Computed values

Calculations on the elementary step Mo(N(CH3)2)4* → Mo(CH3NCH2)(N(CH3)2)3* + H* on a CH3-precovered (5.7 nm⁻²) Mo(110) slab (surface cell area 1.75 nm²) with RPBE//rev-vdW-DF2 (remark: any barrier to entering the layer is left out) yield an energy of the transition state relative to the gas-phase reactant of 3.91 eV. With optB88-vdW//rev-vdW-DF2, we obtain for the reaction (CH3)2NNH2* → N(CH3)2* + NH2* on Rh(111) precovered with 1.9 (EtCp) per nm² (surface cell area 1.57 nm²) (remark: the same calculation in rev-vdW-DF2 missed its lab check on clean surfaces' barriers; any barrier to entering the layer is left out) an energy of the transition state relative to the gas-phase reactant of -1.00 eV. With rev-vdW-DF2, we obtain for the conversion of one adsorbed N2H4 to 2 adsorbed NH2 species on the ruthenium (0001) surface precovered by CO at an areal density of 9.8 per nm² (surface cell area 1.02 nm²) (remark: this method missed its lab check on clean surfaces' barriers; any barrier to entering the layer is left out) an energy of the transition state relative to the gas-phase reactant of -1.48 eV.